Q: What does rev-vdW-DF2 give for Pt4S3Se4Te (space group Pm) (-1% biaxial strain in the (001) plane)?
A: The longest distance from Te to its first shell of neighbours is 3.274 Å and the strain normal to the (001) plane is 0.941 %.

Task: estimate the DFT (PBEsol) result for BiVTe4 (space group P2/m) (-3.6% (001) biaxial strain).
Answer: longest distance from Te to its first shell of neighbours 2.670 Å and strain normal to the (001) plane 2.517 %